Calculated properties

| formula | space group | system | theory | remark | result |
|---|---|---|---|---|---|
| non-defective O atom near the HfO$_{2}$/Si(001) interface | - | 0.1 Å into the amorphous HfO2 from interface 2, the lower (001) face of Si against HfO2, total charge +1, reaction: H in a bond of the channel → H on the interface's O | HISS | one path at one site in one model; an end point may not be fully relaxed; the path dips below its end; not checked against measurements | reaction energy 0.47 eV |
| aqueous H$_{3}$PO$_{4}$-mediated cleavage of Si-O in Si(OH)$_{3}$-OAl(OH)$_{3}$⁻, a cluster mimicking Al silicate | - | 3 further explicit waters, etchant at 1 mol/L, an alternative to the lowest path found, associative path | LC-ωPBE-D3(BJ)/SMD//B3LYP-D4 | this method missed its lab check; the metal has fewer neighbors than in many solids, so may react far more easily than its film; the metal may hold too few waters; forms with a further bridge, which can be much lower, were left out | overall free-energy barrier ΔG‡ (25 °C, largest climb from the reactants or any earlier minimum) 74.3 kJ mol⁻¹ |
| TiO$_{2}$ | I4$_{1}$/amd, no. 141 | anatase structure, in tension along [100], other stresses relaxed | HSE06 on r²SCAN geometries | past the first instability in r2SCAN; on a coarse k-mesh that may miss the band edges | bandgap at the r2SCAN peak stress 3.85 eV |
| w-AlN | - | hafnium atom occupying an aluminum lattice site adjacent to a scandium atom occupying an aluminum lattice site (HfAl–ScAl), charge -1, spin 1, about Cs symmetry, nucleus: Sc with 4 N at 2.09 to 2.15 Å, part of the defect, 2.79 Å from the atom with the most spin | HSE | transition-metal guests' couplings missed their lab check; the orbital term is left out, and may be large | ⁴⁵Sc isotropic hfc constant 9.22 MHz; ⁴⁵Sc dipolar hyperfine coupling constant T (A$_{∥}$ = a$_{iso}$ + 2T) 8.42 MHz |